Calculated properties

PBEsol on rescaled r2SCAN geometries gives a free-standing 0.46 nm diameter [2-1-10] nanowire of Ni2Al3 (P-3m1) (5 atoms per repeat, as Al3Ni2) (remark: not checked against measurements) an excess energy over the bulk crystal (0 K) of 1.567 eV/atom and an excess energy per nominal surface area (0 K) of 2.16 J/m².
DFT (PBEsol) gives an unsupported (11-20) film with a thickness of 1.84 nm, made of cobalt metal (P63/mmc) (15 atomic layers) (remark: not checked against measurements) an excess energy over the bulk crystal (0 K) of 0.206 eV/atom and an excess energy per nominal surface area (0 K) of 2.93 J/m².
RPBE on rescaled r2SCAN geometries gives an unsupported (110) film with a thickness of 3.95 nm, made of osmium monosilicide (Pm-3m) (19 atomic layers) (remark: not checked against measurements) an excess energy over the bulk crystal (0 K) of 0.065 eV/atom and an excess energy per nominal surface area (0 K) of 1.59 J/m².
RPBE on rescaled r2SCAN geometries gives a free-standing 0.79 nm diameter [110] nanowire of TaC (Fm-3m) (14 atoms per repeat, as Ta7C7) (remark: not checked against measurements) an excess energy over the bulk crystal (0 K) of 1.054 eV/atom and an excess energy per nominal surface area (0 K) of 2.97 J/m².